First-principles data

Formula  System  Method  Remark  Result
single Ru adatom on the W(110) surface whose outermost layer is one-quarter Mn  -  RPBE  not checked against measurements; the added element's arrangement is assumed  ΔE_hop, easy direction 0.822 eV
amorphous InGaZnO4 cooled from the melt at 270 K/ps  O atom (bonded to 3 In and 1 Zn; 3.49 Å from the defect) at an O vacancy (charge 0; the missing O was bonded to 2 In and 2 Zn; nearest metals Zn at 1.5 Å, Zn at 1.9 Å, In at 1.9 Å, In at 2.4 Å and Ga at 3.5 Å)  r2SCAN meta-GGA  not checked against measurements; a learned potential made the glass; with the core hole its sign may differ  O 1s BE shift (initial state only) vs. mean O BE of the defect-free film 0.45 eV; initial-state contribution to the O 1s binding energy shift, referenced to the same atom with no defect present -0.20 eV
gas-phase adduct of Rh(CH2CHCH2)(CO) with HCl preceding oxidative addition to form RhH(CH2CHCH2)Cl(CO)  S = 0  ωB97X-D3(BJ)  -  S − ΣS(free reactants) at 298 K, 1 bar -129.2 J/(mol K); overall charge on the first reactant's atoms by Hirshfeld (stockholder) partitioning -0.17 e
YF3 surface with (010) orientation  ligand transfer F* + Hhfac → hfac* + HF, which hands hfac to a top Y atom (originally bonded to 8 F), 1.66 nm² surface cell  rev-vdW-DF2//r²SCAN+rVV10  r2SCAN+rVV10 missed its lab check on barriers  reaction barrier with respect to the adsorbed reactant 0.64 eV; transition-state energy relative to the separated reactants -0.26 eV; reverse activation energy from the adsorbed products 0.15 eV
gas-phase reaction Al(CH3)ClF → AlF + CH3Cl  -  RPBE//PBE0-D3(BJ)  not checked against measurements  Δ_rH(298 K) 255.7 kJ/mol
the gas-phase dissociative ionization e⁻ + SnFI3 → SnI3⁺ + F + 2 e⁻  -  B2GP-PLYP-D3(BJ)//ωB97X-D3(BJ)  not checked against measurements  thermochemical threshold at 0 K 12.02 eV
CH2C(C)O adsorbate on Ru(10-15)  -  RPBE//rev-vdW-DF2  the same calculation in rev-vdW-DF2 missed its lab check  formation energy (gas-phase references: CH4, H2O, H2) 3.37 eV
single B-for-Ir substitution in the uppermost atomic plane of Ir(111)  B shifts off the site during geometry optimization  rev-vdW-DF2  this method missed its lab check on pure metals  energy change on replacing one iridium atom with boron drawn from gaseous BH3 less 3/2 H2, the removed atom going to solid iridium -0.02 eV; segregation energy relative to the equivalent site 4.4 Å below the surface (negative if this site is favored) -0.73 eV
bare Si(100), with buckled dimers (p(2×2))  C atom (bonded to O and Cr; one of 5 alike) of intact adsorbed Cr(CO)6, coverage 0.85 per nm²  r²SCAN on r²SCAN+rVV10 geometries  -  Bader effective charge of carbon in the ground state 0.92 e; peak-to-peak variation of the initial-state carbon 1s shift among like atoms 0.66 eV
Si dangling bond (Si₂Ge back-bonds) near the interface of HfO2/SiO2 with Si0.75Ge0.25(001) strained to the Si lattice  0.5 Å below interface 1 on the Si0.75Ge0.25 side, top SiO2/Si0.75Ge0.25(001) interface  TASK  one site in one model; one charge is only metastable; the same calculation in HSE06 failed its lab check on Si and SiC  ε(+1/0) − E_VBM, Si0.75Ge0.25 -0.45 eV
two-atom system of uncharged B and As in free space  pair energy minus the sum of the isolated-atom energies, lowest state found  scalar-relativistic LDA  not checked against measurements  interatomic potential energy U(r) at r = 0.35 Å 966.4 eV; interatomic potential energy U(r) at r = 0.4 Å 694.1 eV; interatomic potential energy U(r) at r = 0.45 Å 498.2 eV; interatomic potential energy U(r) at r = 0.5 Å 361.0 eV; interatomic potential energy U(r) at r = 0.6 Å 198.6 eV; interatomic potential energy U(r) at r = 0.7 Å 116.4 eV
gas-phase reaction InH2(OMe) → InH2 + OMe  -  ωB97M(2)//PBE0-D3(BJ)  not checked against measurements  DH_298 (bond dissociation enthalpy) 331.6 kJ/mol